With DFT (r2SCAN), we obtain for Nb2MnSi2 (niobium manganese silicide) in C2/m a magnetic moment per atom of 0.0 Bohr magnetons per atom.
Calculations on La2WCrC3 in Cm with DFT (r2SCAN) yield a magnetic moment per atom of 0.0 Bohr magnetons per atom.